decomposition of adsorbed Mo(NH2)(CO)4 to adsorbed Mo(CO)4 and NH2 over the Mo/N-terminated (001) surface of β-Mo2N
functional: r²SCAN+rVV10//rev-vdW-DF2
remark: the same calculation in rev-vdW-DF2 missed its lab check; a ligand is bound by another atom than usual
forward activation barrier from the adsorbed reactant: 0.89 eV

I atom transfer from adsorbed SiFI3 to the Si-terminated Mo5Si3(110) surface, leaving SiFI2*
functional: RPBE//rev-vdW-DF2
remark: the reactant is unbound in this method, so this means little
forward activation barrier from the adsorbed reactant: 0.09 eV

the reaction Rh(hfac)(CO)2* → Rh(CO)2* + hfac* on Rh(211) precovered with 1.1 hfac per nm², 1.78 nm² cell, hfac: hexafluoroacetylacetonate
functional: r²SCAN+rVV10//rev-vdW-DF2
remark: the same calculation in rev-vdW-DF2 missed its lab check on clean surfaces' barriers; DFT didn't follow the whole path; the slab's lower magnetic state isn't used
forward activation barrier from the adsorbed reactant: 1.81 eV
transition-state energy relative to the gas-phase reactant: -2.52 eV

AlH2(Cp)* → AlH$_2$* + (Cp)* on Al/Ru-terminated RuAl(110)
functional: rev-vdW-DF2
remark: this method missed its lab check; an adsorbate's ring lies on the surface, and has nearly left its metal; only an estimate, as no saddle converged; further bonds break past the saddle
forward activation barrier from the adsorbed reactant: 0.76 eV

the reaction Si(CH3)3(OH)* → Si(CH3)2(OH)* + CH3* on W(110)
functional: r²SCAN+rVV10//rev-vdW-DF2
remark: the same calculation in rev-vdW-DF2 missed its lab check
forward activation barrier from the adsorbed reactant: 0.79 eV
transition-state energy relative to the gas-phase reactant: -0.45 eV

reaction Cu(P(CH3)3)(acac)* → Cu(P(CH3)3)* + acac* on Al-terminated θ-CuAl2(001) precovered with 16.4 H per nm², 1.83 nm² cell, acac: acetylacetonate
functional: rev-vdW-DF2
remark: this method missed its lab check on clean surfaces' barriers; the surface itself rearranges; a bond is so stretched that an adsorbate may be little more than its pieces; the layer rearranges into a higher form than its reference, and a lower one may exist; an adsorbed state may be short-lived; it may split as it lands; may include a further rebuilding of the surface; further bonds break past the saddle
forward activation barrier from the adsorbed reactant: 0.13 eV

CoCl$_2$(ad) → CoCl(ad) + Cl(ad) on Al/Co-terminated CoAl(110) precovered with CH$_3$CH(CH$_2$)CH$_3$ at 3.3 × 10¹⁴ cm⁻², 0.91 nm² cell
functional: r²SCAN+rVV10//rev-vdW-DF2
remark: the same calculation in rev-vdW-DF2 missed its lab check on clean surfaces' barriers; the energy of spin polarization is rev-vdW-DF2's; the saddle has no imaginary mode on a rigid slab; the barrier may be too low, as DFT didn't follow the whole path; the slab's lower magnetic state isn't used; may be off by tenths of an eV, from the treatment of spin
forward activation barrier from the adsorbed reactant: 0.42 eV
E$_a$,rev (from separately adsorbed products): 1.46 eV

dissociation of adsorbed RuCl4 into adsorbed RuCl3 and Cl on Zn-precovered Ru(0001) (15.7 Zn atoms per nm²), lateral cell area: 1.02 nm²
functional: r²SCAN+rVV10//rev-vdW-DF2
remark: the same calculation in rev-vdW-DF2 missed its lab check on clean surfaces' barriers; may be bound too weakly, as this method favours another spin
forward activation barrier from the adsorbed reactant: 0.42 eV
transition-state energy relative to the gas-phase reactant: -4.00 eV
ΔE$_{TS}$ relative to the clean surface (gas-phase reference for both): 2.44 eV